Calculated properties

vdW-DF-cx run on palmierite-type barium orthovanadate, Ir-for-vanadium substitution (Ir_V), 1 in 8 (remark: doubtful: it includes the strain energy of another functional's geometry) finished: substitutional energy = 8.95 eV
MACE-MPA-0 (machine-learned potential) run on Ag3PO3 [R3c, no. 161] finished: polycrystalline shear modulus in the Voigt-Reuss-Hill approximation = 14.80 GPa, VRH-averaged elastic modulus E = 41.57 GPa, elastic stiffness constant C11 = 91.82 GPa, elastic stiffness constant C12 = 54.93 GPa, elastic stiffness constant C13 = 55.64 GPa, elastic stiffness constant C33 = 151.2 GPa
r2SCAN meta-GGA run on bismuth indium selenide (BiInSe3) [Pnma, no. 62], (010) surface plane, 6.1 Å film finished: ionization potential = 5.70 eV
SevenNet-0 (machine-learned potential) run on In4AlPSb4 [Cm], Cd substituting for In (site 2 of 4), 1 in 12 finished: substitutional energy = -0.06 eV
r2SCAN meta-GGA run on Y-Fe-Sn compound YFe4Sn6, (001) surface slab, about 9 Å thick (on the ordered crystal's own axes), with Ge for the outermost Sn (remark: doubtful) finished: work function = 4.83 eV
r2SCAN meta-GGA run on scandium indium sulfide (Sc2InS) [R-3m, no. 166] finished: N(E) within ~0.4 eV of E_F = 0.468 states/eV per atom
HSE06 hybrid DFT run on Mg2Pd4Sn3, (001) film, about 9 Å thick ({0001} on the underlying hexagonal axes), with Ga for the outermost Sn finished: N(E) within ~0.2 eV of E_F = 0.367 states/eV per atom
HSE06 hybrid DFT run on barium nickel oxide (BaNiO2) [Cmcm, no. 63], (100) surface plane, 5.6 Å film finished: CBM depth below vacuum = 1.85 eV
r2SCAN meta-GGA run on B20 PdAl, Au-for-Pd substitution (AuPd), 1 in 16 (remark: doubtful) finished: substitutional energy = 0.71 eV
DD-RSH-CAM run on niobium vanadium oxide (NbVO5) [Pnma, no. 62], Zr-for-vanadium substitution (Zr_V), 1 in 4 (remark: doubtful: a hybrid seldom loses a moment, so this one has probably kept a false state from its start) finished: calculated width of the largest electronic gap close to E_F = 2.588 eV, calculated highest occupied to lowest unoccupied eigenvalue gap = 0.000 eV, total magnetic moment per cell = 0.000 μ_B, largest local magnetic moment (spin contribution) = 0.328 μ_B
vdW-DF-cx run on nickel germanide (Ni3Ge2) [R-3m, no. 166], (0001) surface plane, 6.1 Å film (remark: doubtful: it includes the strain energy of another functional's geometry) finished: surface energy = 1.68 J m-2
mTASK run on Ba2AuO2Br [R-3m, no. 166], neutral Br-site vacancy (VBr), 24-atom cell (remark: doubtful) finished: calculated width of the largest electronic gap close to E_F = 1.972 eV